DFT results

Calculations on O-site N complexed with Si-site P (N_O–P_Si) in zircon-type ZrSiO4 (Cs-symmetric defect, net charge 0) with RPBE at r2SCAN's lattice yield a N–P bond length at the defect of 1.566 angstrom.